Computed values

1. MgLuAlO4(11-20) slab [R3m, rhombohedral], thickness t = 6.7 Å: HISS calculated smallest valence-to-conduction band gap at the same k-point 5.699 eV
2. ordered Mg0.5Hg0.25Zn0.25Te [P3m1, trigonal]: HSEsol calculated smallest valence-to-conduction band gap at the same k-point 1.251 eV